Simulation summary

## rhombohedral yttrium oxyfluoride in R-3m, Rh_Y defect
DD-RSH-CAM results
remark: less sure for a partly filled d or f shell; the carriers may be the host's own; a charge may not be stable; the host's gap may be too wide
trap level E_t − E_v (3+/2+): 1.14 eV
trap depth E_c − E_t (3+/2+): 7.39 eV
trap level E_t − E_v (2-/3-): 7.04 eV
trap depth E_c − E_t (2-/3-): 1.48 eV
trap level E_t − E_v (3-/4-): 7.66 eV
trap depth E_c − E_t (3-/4-): 0.86 eV

## hafnon (hafnium orthosilicate), N_i defect
HSE06 hybrid DFT results
remark: a lower state may be missing; the host's gap may be too narrow; this method missed its lab check
trap level E_t − E_v (0/1-): 3.13 eV
trap depth E_c − E_t (0/1-): 4.12 eV
trap level E_t − E_v (1-/3-): 4.85 eV
trap depth E_c − E_t (1-/3-): 2.40 eV

## alpha-quartz SiO2 in P3221, Ga on Si's site next to Mg on Si's site, in its lowest form at each charge
r2SCAN meta-GGA results
remark: the pair may not be bound; its two charges lie on unlike sites or axes; not checked against measurements
trap level E_t − E_v (1-/2-): 2.41 eV

## ordered Hf0.5Zr0.5O2 in Pc, (C_O–Ga_Hf) defect complex, ordered phase of the alloy, minimum-energy defect configuration at each q
HSE06 hybrid DFT results
remark: not checked against measurements
trap level E_t − E_v (1+/3-): 3.58 eV
dε(+1/-3)/dP, referenced to the VBM: 10 meV/GPa
pressure coefficient of E_C − ε(+1/-3): 1 meV/GPa

## B-niobium(V) oxide in C2/c, Ag_i defect
DD-RSH-CAM results
remark: a lower state may be missing; less sure for a partly filled d or f shell; this method missed its lab check
trap level E_t − E_v (4+/3+): 1.12 eV
trap depth E_c − E_t (4+/3+): 3.69 eV

## hexagonal cadmium sulphide, Gd_Cd defect
DD-RSH-CAM + a hydrogenic model with r2SCAN's band mass results
remark: this method missed its lab check; 4f levels left out
trap level E_t − E_v (1+/0): 2.78 eV
trap depth E_c − E_t (1+/0): 0.03 eV

## extra Sc atom in porous organosilicate glass (SiCOH) with two methyl groups to three Si, lowest-energy site per supercell, averaged over supercells
r2SCAN+rVV10 on r2SCAN geometries results
remark: not checked against measurements; the glass is a bond-switching model
trap level E_t − E_v (2+/1+): 1.66 eV
trap level E_t − E_v (1+/0): 4.70 eV

## hexagonal gallium(III) nitride, (Cd_Ga–Ge_Ga) defect complex, ground-state structure at each charge state q
HSEsol results
remark: not checked against measurements
trap level E_t − E_v (1+/0): 0.12 eV
dε(+1/0)/dP, referenced to the VBM: -2 meV/GPa
pressure coefficient of E_C − ε(+1/0): 39 meV/GPa